HSE06 gives francium manganese fluoride (Fr2MnF6) (Fm-3m) a maximum absolute site-projected moment within Mn spheres of 2.54 μ_B.
r2SCAN gives the La-Zn-Ga compound La2Zn6Ga3 (P-62m) an average Bader volume of La of 23.1 Å3, an average Bader volume of Zn of 17.7 Å3 and an average Bader volume of Ga of 20.8 Å3.
r2SCAN+rVV10 shifted to the HSE06 gap predicts that Cs2Li2Se4Si (P-1) has a static refractive index n(0) of 2.06, a high-frequency relative permittivity of 4.23, a RI at 589 nm of 2.14, a birefringence Δn at long wavelengths of 0.034, an optical birefringence at 589 nm of 0.042 and a νd of 17.
r2SCAN + SOC gives zinc indium aluminum telluride (ZnInAlTe4) (I-4) a r2SCAN+SOC band gap of 1.26 eV.
r2SCAN predicts that TiV6Mn2 (C2/m) has a mean imaginary dielectric constant ε₂ due to interband transitions at wavelengths of 800 to 2500 nm of 45.
r2SCAN+rVV10 predicts that Ba3Hf2Se7 (I4/mmm) has an electron band mass of 0.25 m_0.
r2SCAN predicts that Mn4SbAs3 (P-6m2) has a saturation magnetic polarisation Js of 1.17 T and a spin polarization at EF of 7 %.
r2SCAN+rVV10 gives C7H8ClCuN3O2 (P-1) a shortest N–H distance of 1.04 Å, a shortest C–H distance of 1.08 Å, a shortest C–O distance of 1.23 Å, a shortest C–N distance of 1.28 Å, a shortest Cu–O distance of 1.94 Å and a shortest Cu–Cl distance of 2.29 Å.
r2SCAN+rVV10 predicts that Sc6Bi5Te (C2/m) has a bulk modulus B0 of 67 GPa.
r2SCAN gives the Gd-Cu-Cd compound Gd2Cu2Cd (P4/mbm) a shear modulus G of 26.9 GPa, a Young's modulus of 71.6 GPa, a Poisson's ratio (μ) of 0.33, a theoretical density of 8.56 g/cm3, a bulk modulus −V(∂P/∂V) of 70.3 GPa and a universal elastic anisotropy (AU) of 0.98.
r2SCAN gives LaAgZn2Al (Imm2) a mean net atomic charge of La from Bader analysis of 1.51 e, a mean net atomic charge of Ag from Bader analysis of -1.06 e, a mean net atomic charge of Zn from Bader analysis of -0.58 e and a mean net atomic charge of Al from Bader analysis of 0.71 e.
r2SCAN gives molybdenum iron nickel nitride (Mo3FeNiN) (P2_13) a volume dependence of the magnetic moment, ∂ln m/∂ln V of 1.10 and a bulk modulus −V(∂P/∂V) of 269 GPa.